- amorphous WO3 with 4.1 OH per nm² (a model of tungsten's native oxide) versus methylated amorphous SiO2 (a model of SiOCH), with 2.8 Si-CH3 and 1.4 OH per nm², initial uptake of bis(ethylcyclopentadienyl)ruthenium with no inhibitor, 10 Pa precursor partial pressure: transition-state theory on r2SCAN+rVV10 (no better than guessing on published processes) (remark: this method missed its lab check on sticking probabilities; first steps on ideal surfaces, not a film's selectivity; one patch of a glass that a learned potential made; the limits are for a further step that takes 1 s or no time; the slab may have a lower form; this approach missed its lab check on selectivity; uptake on SiOCH may be too high; uptake on oxidised W may be too low) lower-bound estimate of the decadic logarithm of the uptake-rate ratio of oxidised W to SiOCH at 150 °C 8.9, upper limit of the common logarithm of the ratio of the uptake rate on oxidized tungsten to that on SiOCH at 150 °C 12.9